DFT results

formula, symmetry, theory, formation energy from the elements [eV per atom]
Lu2Te3, P21/m, vdW-DF, -1.36